Relaxed structures from a DFT study of interstitial O at the Σ11 (113)[1-10] symmetric tilt grain boundary in fluorite NiSi2

They can include metastable forms and reference structures, such as a clean host or a free molecule. Learned potentials proposed many of the starting structures, and made any amorphous part.

A slab (42 Ni and 84 Si atoms), relaxed in r2SCAN with the first 21 atoms held:
126
Lattice="5.7128 -6.3158 0 5.7128 6.3158 0 0 0 35.05" pbc="T T F"
Ni 3.911 -2.376 16.39
Ni 7.72 -2.376 16.39
Ni 5.816 3.94 16.39
Si 3.719 -0.104 16.989
Si 7.528 -0.104 16.989
Si 5.624 6.212 16.989
Si 3.239 -3.394 18.323
Si 7.047 -3.394 18.323
Si 5.179 -1.893 18.329
Si 8.988 -1.893 18.329
Ni 1.791 0.472 18.328
Ni 5.599 0.472 18.328
Ni 9.408 0.472 18.328
Si 5.143 2.922 18.323
Si 7.084 4.423 18.329
Si 3.718 -0.099 19.673
Si 7.527 -0.099 19.673
Si 5.623 6.217 19.673
Ni 3.9 -2.373 20.252
Ni 7.709 -2.373 20.252
Ni 5.804 3.943 20.252
Si 5.755 -2.813 6.496
Si 3.852 3.503 6.496
Si 7.66 3.502 6.497
Ni 1.95 -0.481 6.911
Ni 5.759 -0.481 6.909
Ni 9.568 -0.48 6.908
Si 1.943 1.876 7.082
Si 5.75 1.877 7.085
Si 9.56 1.877 7.086
Si 5.759 -6.228 7.939
Si 3.855 0.088 7.94
Si 7.664 0.087 7.938
Ni 5.754 -3.956 8.576
Ni 3.849 2.36 8.576
Ni 7.657 2.36 8.576
Si 1.946 -1.659 8.812
Si 5.755 -1.658 8.81
Si 9.563 -1.659 8.81
Si 3.85 -3.404 9.695
Si 7.658 -3.404 9.696
Si 5.753 2.912 9.696
Ni 3.852 -1.089 10.038
Ni 7.66 -1.088 10.037
Ni 5.755 5.227 10.038
Si 5.747 -5.142 10.489
Si 3.843 1.174 10.489
Si 7.652 1.175 10.49
Si 1.947 -0.55 11.232
Si 5.755 -0.55 11.232
Si 9.564 -0.55 11.232
Ni 1.936 1.725 11.746
Ni 5.744 1.725 11.746
Ni 9.553 1.725 11.746
Si 3.854 -2.285 12.031
Si 7.663 -2.285 12.031
Si 5.758 4.031 12.031
Si 5.745 -4.031 12.957
Si 3.84 2.285 12.958
Si 7.649 2.285 12.957
Ni 1.95 -1.724 13.213
Ni 5.758 -1.724 13.213
Ni 9.566 -1.724 13.213
Si 1.936 0.534 13.733
Si 5.744 0.534 13.733
Si 9.553 0.534 13.733
Si 3.85 -1.197 14.479
Si 7.658 -1.197 14.479
Si 5.754 5.119 14.479
Ni 5.737 -5.24 14.96
Ni 3.833 1.076 14.96
Ni 7.642 1.076 14.96
Si 5.788 -2.892 15.271
Si 3.884 3.424 15.271
Si 7.693 3.424 15.27
Si 1.908 1.608 16.233
Si 5.716 1.608 16.233
Si 9.525 1.608 16.233
Si 1.896 1.614 20.426
Si 5.704 1.614 20.426
Si 9.513 1.614 20.426
Si 5.775 -2.888 21.382
Si 3.871 3.428 21.382
Si 7.679 3.428 21.382
Ni 5.724 -5.226 21.699
Ni 3.82 1.089 21.699
Ni 7.628 1.089 21.699
Si 3.833 -1.188 22.164
Si 7.641 -1.188 22.164
Si 5.737 5.128 22.164
Si 1.922 0.548 22.939
Si 5.73 0.549 22.939
Si 9.539 0.549 22.939
Ni 1.93 -1.716 23.414
Ni 5.739 -1.716 23.414
Ni 9.547 -1.716 23.414
Si 5.727 -4.016 23.712
Si 3.823 2.3 23.712
Si 7.631 2.3 23.712
Si 3.834 -2.265 24.616
Si 7.643 -2.265 24.616
Si 5.739 4.051 24.616
Ni 1.918 1.76 24.918
Ni 5.727 1.76 24.918
Ni 9.535 1.76 24.918
Si 1.93 -0.529 25.398
Si 5.739 -0.529 25.398
Si 9.547 -0.529 25.398
Si 5.729 -5.104 26.184
Si 3.824 1.212 26.184
Si 7.633 1.212 26.184
Ni 3.835 -1.062 26.528
Ni 7.643 -1.062 26.528
Ni 5.739 5.254 26.528
Si 3.832 -3.353 27.044
Si 7.641 -3.353 27.044
Si 5.737 2.963 27.044
Si 1.926 -1.544 27.978
Si 5.734 -1.544 27.978
Si 9.543 -1.544 27.978
Ni 5.736 -3.907 28.075
Ni 3.832 2.409 28.075
Ni 7.64 2.409 28.075
Si 5.74 -6.203 28.563
Si 3.836 0.113 28.563
Si 7.644 0.113 28.563

A slab (42 Ni, 1 O and 84 Si atoms), relaxed in r2SCAN with the first 21 atoms held:
127
Lattice="5.7128 -6.3158 0 5.7128 6.3158 0 0 0 35.05" pbc="T T F"
Ni 3.911 -2.376 16.39
Ni 7.72 -2.376 16.39
Ni 5.816 3.94 16.39
Si 3.719 -0.104 16.989
Si 7.528 -0.104 16.989
Si 5.624 6.212 16.989
Si 3.239 -3.394 18.323
Si 7.047 -3.394 18.323
Si 5.179 -1.893 18.329
Si 8.988 -1.893 18.329
Ni 1.791 0.472 18.328
Ni 5.599 0.472 18.328
Ni 9.408 0.472 18.328
Si 5.143 2.922 18.323
Si 7.084 4.423 18.329
Si 3.718 -0.099 19.673
Si 7.527 -0.099 19.673
Si 5.623 6.217 19.673
Ni 3.9 -2.373 20.252
Ni 7.709 -2.373 20.252
Ni 5.804 3.943 20.252
O 7.031 -3.659 5.984
Si 5.657 -2.795 6.487
Si 7.609 3.44 6.496
Si 4.177 3.671 6.472
Ni 1.9 -0.59 6.943
Ni 5.763 -0.516 6.904
Ni 9.607 -0.435 6.928
Si 5.806 1.804 7.133
Si 9.554 1.884 7.069
Si 1.865 1.71 7.256
Si 3.839 0.049 7.875
Si 5.756 -6.222 7.991
Si 7.668 0.045 7.957
Ni 3.818 2.366 8.431
Ni 5.726 -3.963 8.627
Ni 7.666 2.315 8.596
Si 1.934 -1.714 8.847
Si 5.783 -1.669 8.831
Si 9.551 -1.661 8.811
Si 3.831 -3.409 9.719
Si 7.662 -3.394 9.666
Si 5.726 2.893 9.669
Ni 3.854 -1.079 10.012
Ni 7.671 -1.108 10.066
Ni 5.745 5.207 10.053
Si 3.833 1.187 10.416
Si 5.724 -5.158 10.528
Si 7.652 1.153 10.512
Si 1.947 -0.553 11.224
Si 5.75 -0.558 11.228
Si 9.563 -0.554 11.254
Ni 1.946 1.724 11.715
Ni 5.72 1.721 11.717
Ni 9.539 1.722 11.775
Si 3.852 -2.281 12.025
Si 7.665 -2.295 12.048
Si 5.753 4.019 12.043
Si 5.748 -4.032 12.952
Si 3.833 2.282 12.952
Si 7.628 2.283 12.956
Ni 1.95 -1.724 13.205
Ni 5.753 -1.725 13.21
Ni 9.566 -1.729 13.226
Si 1.938 0.534 13.722
Si 5.732 0.535 13.722
Si 9.546 0.529 13.749
Si 3.846 -1.198 14.48
Si 7.653 -1.198 14.48
Si 5.757 5.118 14.481
Ni 5.742 -5.237 14.954
Ni 3.829 1.077 14.957
Ni 7.625 1.077 14.959
Si 5.789 -2.89 15.271
Si 3.884 3.419 15.278
Si 7.691 3.425 15.27
Si 1.906 1.608 16.234
Si 5.709 1.607 16.236
Si 9.521 1.606 16.23
Si 1.895 1.613 20.426
Si 5.703 1.613 20.426
Si 9.512 1.613 20.426
Si 5.775 -2.887 21.382
Si 3.871 3.428 21.382
Si 7.679 3.428 21.382
Ni 5.723 -5.226 21.699
Ni 3.818 1.089 21.7
Ni 7.627 1.09 21.699
Si 3.832 -1.188 22.164
Si 7.641 -1.187 22.164
Si 5.737 5.128 22.164
Si 1.921 0.549 22.94
Si 5.729 0.549 22.939
Si 9.538 0.549 22.94
Ni 1.93 -1.715 23.413
Ni 5.739 -1.715 23.413
Ni 9.547 -1.715 23.413
Si 5.727 -4.015 23.711
Si 3.822 2.301 23.712
Si 7.631 2.301 23.711
Si 3.834 -2.264 24.616
Si 7.643 -2.264 24.616
Si 5.738 4.051 24.616
Ni 1.918 1.761 24.919
Ni 5.727 1.76 24.918
Ni 9.535 1.761 24.918
Si 1.93 -0.528 25.398
Si 5.739 -0.529 25.398
Si 9.547 -0.528 25.398
Si 5.728 -5.103 26.185
Si 3.824 1.213 26.185
Si 7.633 1.213 26.185
Ni 3.834 -1.061 26.528
Ni 7.643 -1.061 26.529
Ni 5.739 5.254 26.527
Si 3.832 -3.352 27.045
Si 7.641 -3.352 27.045
Si 5.736 2.964 27.044
Si 1.925 -1.543 27.978
Si 5.734 -1.544 27.978
Si 9.543 -1.544 27.978
Ni 5.736 -3.907 28.075
Ni 3.832 2.409 28.075
Ni 7.64 2.41 28.075
Si 5.739 -6.202 28.563
Si 3.835 0.114 28.563
Si 7.643 0.114 28.563
